According to SevenNet-l3i5 (machine-learned potential), Al₂AgCo₂ (space group I4/mmm) (remark: doubtful: it relaxed to a cell whose proportions differ from the given one's by over 8%; without LO-TO splitting) has a highest zone-center phonon frequency of 358 cm⁻¹. According to PET-OMat-S (machine-learned potential), Zr₃S₄ (space group Cmmm) (biaxially strained by -1.5% in the (100) plane) has a volume of 19 Å³ per atom. According to DFT-PBE, MgSiAs₂ (space group R3̄m) (biaxially strained by +2% in the (0001) plane) has a density of states within about 0.2 eV of the Fermi level of 0.493 states/eV per atom, a mean Fermi velocity of 5.729 10⁵ m/s and a mean in-plane stress, positive in tension of 2.675 GPa. At the hybrid DFT (HSE06) level, AlFeBi₂O₆ (space group R3) (biaxially strained by +2.4% in the (112̄0) plane) shows a calculated band gap of 3.0 eV.